Calculated properties

| crystal | symmetry | theory | result |
|---|---|---|---|
| FeLaN3 | #2 | r2SCAN meta-GGA | number of 2p electrons per nitrogen atom in filled states 3.6; band center ε_2p − E_F of occupied N states -5.07 eV |
| GaZn4Ag8 | #12 | r2SCAN meta-GGA | number of 4d electrons per silver atom in filled states 9.9; band center ε_4d − E_F of occupied Ag states -5.19 eV; number of 3d electrons per zinc atom in filled states 10; band center ε_3d − E_F of occupied Zn states -7.77 eV; number of 4s electrons per gallium atom in filled states 1.5; band center ε_4s − E_F of occupied Ga states -6.52 eV |
| AuSr | #63 | r2SCAN meta-GGA | number of 5d electrons per gold atom in filled states 9.9; band center ε_5d − E_F of occupied Au states -4.71 eV |
| In5RuY3 | #189 | r2SCAN meta-GGA | number of 5p electrons per indium atom in filled states 2.3; band center ε_5p − E_F of occupied In states -2.45 eV |
| Ca6Tc2N6H | R-3 | r2SCAN meta-GGA | number of 4d electrons per technetium atom in filled states 5.3; band center ε_4d − E_F of occupied Tc states -4.91 eV; number of 2p electrons per nitrogen atom in filled states 4.5; band center ε_2p − E_F of occupied N states -4.19 eV; number of 1s electrons per hydrogen atom in filled states 1.6; band center ε_1s − E_F of occupied H states -4.50 eV |
| Cs2S5 | #19 | r²SCAN+rVV10 | number of 5p electrons per cesium atom in filled states 6.0; occupied Cs 5p band centre relative to the VBM -8.02 eV; number of 3p electrons per sulfur atom in filled states 4.4; occupied S 3p band centre relative to the VBM -3.07 eV |
| Sb3TeAt7 | #156 | r²SCAN+rVV10 | number of 5s electrons per antimony atom in filled states 2.0; occupied Sb 5s band centre relative to the VBM -8.41 eV; number of 5p electrons per antimony atom in filled states 2.6; number of 5s electrons per tellurium atom in filled states 1.9; occupied Te 5s band centre relative to the VBM -10.67 eV; number of 5p electrons per tellurium atom in filled states 4.2 |
| Y8SbTe4Se3 | #166 | r²SCAN+rVV10 | number of 4d electrons per yttrium atom in filled states 2.2; number of 5s electrons per antimony atom in filled states 1.4; band center ε_5s − E_F of occupied Sb states -10.28 eV; number of 5p electrons per antimony atom in filled states 3.8; band center ε_5p − E_F of occupied Sb states -3.27 eV; number of 5s electrons per tellurium atom in filled states 1.6 |
| BaSiF | #166 | r2SCAN meta-GGA | number of 5p electrons per barium atom in filled states 5.9; occupied Ba 5p band centre relative to the VBM -13.82 eV; number of 3p electrons per silicon atom in filled states 3.1; occupied Si 3p band centre relative to the VBM -2.92 eV; number of 2p electrons per fluorine atom in filled states 5.7; occupied F 2p band centre relative to the VBM -6.49 eV |
| Ba3(SeO3)2I2 | C2/c | r2SCAN meta-GGA | number of 2p electrons per oxygen atom in filled states 5.1; occupied O 2p band centre relative to the VBM -2.59 eV |
| GaZnAu6Ba2 | #166 | r2SCAN meta-GGA | number of 5p electrons per barium atom in filled states 6.0; band center ε_5p − E_F of occupied Ba states -14.21 eV; number of 5d electrons per gold atom in filled states 9.8; band center ε_5d − E_F of occupied Au states -4.61 eV; number of 3d electrons per zinc atom in filled states 10; band center ε_3d − E_F of occupied Zn states -7.59 eV |
| Zn7Zr2 | #166 | r2SCAN meta-GGA | number of 4d electrons per zirconium atom in filled states 3.6; band center ε_4d − E_F of occupied Zr states -1.62 eV; number of 3d electrons per zinc atom in filled states 10; band center ε_3d − E_F of occupied Zn states -7.63 eV |
| LuEuLiS3 | #12 | r2SCAN meta-GGA | number of 5d electrons per europium atom in filled states 1.4; number of 4f electrons per europium atom in filled states 6.9; band center ε_4f − E_F of occupied Eu states -0.18 eV; number of 5d electrons per lutetium atom in filled states 1.9; number of 4f electrons per lutetium atom in filled states 14; band center ε_4f − E_F of occupied Lu states -5.94 eV |
| SnPdMgSc | #216 | r2SCAN meta-GGA | number of 5p electrons per tin atom in filled states 3.6; band center ε_5p − E_F of occupied Sn states -3.16 eV |
| FeTi4P6O24 | #5 | r²SCAN+U | number of 2p electrons per oxygen atom in filled states 5.0; occupied O 2p band centre relative to the VBM -3.82 eV |
| Cu6AgGa | P-6m2 | r2SCAN meta-GGA | number of 4p electrons per gallium atom in filled states 2.9; band center ε_4p − E_F of occupied Ga states -3.89 eV |
| RhPaTe2 | P21/m | r²SCAN+rVV10 | number of 4d electrons per rhodium atom in filled states 8.1; occupied Rh 4d band centre relative to the VBM -3.28 eV; number of 6d electrons per protactinium atom in filled states 2.9; number of 5f electrons per protactinium atom in filled states 1.7; occupied Pa 5f band centre relative to the VBM -1.69 eV; number of 5s electrons per tellurium atom in filled states 1.7 |
| Pt2TaSc | #38 | r2SCAN meta-GGA | number of 3d electrons per scandium atom in filled states 1.9; band center ε_3d − E_F of occupied Sc states -2.83 eV; number of 5d electrons per tantalum atom in filled states 4.0; band center ε_5d − E_F of occupied Ta states -2.72 eV; number of 5d electrons per platinum atom in filled states 8.9; band center ε_5d − E_F of occupied Pt states -4.18 eV |
| AuNi3N | #221 | r2SCAN meta-GGA | number of 3d electrons per nickel atom in filled states 8.7; band center ε_3d − E_F of occupied Ni states -1.67 eV; number of 5d electrons per gold atom in filled states 9.8; band center ε_5d − E_F of occupied Au states -4.47 eV; number of 2p electrons per nitrogen atom in filled states 4.3; band center ε_2p − E_F of occupied N states -6.40 eV |
| Ru5NbTa6 | #71 | r2SCAN meta-GGA | number of 5d electrons per tantalum atom in filled states 3.8; band center ε_5d − E_F of occupied Ta states -3.43 eV; number of 4d electrons per niobium atom in filled states 4.6; band center ε_4d − E_F of occupied Nb states -2.53 eV; number of 4d electrons per ruthenium atom in filled states 7.3; band center ε_4d − E_F of occupied Ru states -3.63 eV |
| Am2CsCl8 | #12 | r²SCAN+rVV10 | number of 5p electrons per cesium atom in filled states 6.0; band center ε_5p − E_F of occupied Cs states -6.21 eV; number of 6d electrons per americium atom in filled states 1.9; number of 5f electrons per americium atom in filled states 6.1; band center ε_5f − E_F of occupied Am states -0.94 eV; number of 3p electrons per chlorine atom in filled states 5.3 |
| KSi | #218 | r2SCAN meta-GGA | number of 3p electrons per potassium atom in filled states 6.0; occupied K 3p band centre relative to the VBM -14.82 eV; number of 3p electrons per silicon atom in filled states 3.1; occupied Si 3p band centre relative to the VBM -1.82 eV |
| GaPt2MgBa | #119 | r2SCAN meta-GGA | number of 4p electrons per gallium atom in filled states 2.4; band center ε_4p − E_F of occupied Ga states -3.38 eV |
| PdCdSr3O6 | #167 | r2SCAN meta-GGA | number of 4d electrons per cadmium atom in filled states 9.9; occupied Cd 4d band centre relative to the VBM -6.97 eV; number of 4d electrons per palladium atom in filled states 7.9; occupied Pd 4d band centre relative to the VBM -3.72 eV; number of 2p electrons per oxygen atom in filled states 5.2; occupied O 2p band centre relative to the VBM -2.05 eV |